crystal & case & method & remark & core-level C 1s binding-energy shift (relative to C bonded to N and 3 C in gaseous Mo(NtBu)2(NMe2)2) [eV] \\
\hline
α-cristobalite SiO2(101) with 4.9 single silanols per nm² & C atom (in C10H24MoN3; bonded to N and 3 C; one of 2 alike) of the adsorbed product of the step O-H* + Mo(NtBu)2(NMe2)2 → O-Mo(NtBu)2(NMe2)* + HNMe2, coverage 0.61 per nm² & HSE06 ΔSCF on r²SCAN+rVV10 geometries & not checked against measurements; the product may have lower forms & 0.24 \\